DFT results

Q: What does r²SCAN+SOC give for an Y$_{\mathrm{Pt}}^{0}$ center in Pt$_{2}$YLa$_{2}$ in #127 (supercell size: 30 atoms, reference: pure elements) (remark: doubtful: it includes the strain energy of another functional's geometry)?
A: The formation energy is 3.93 eV.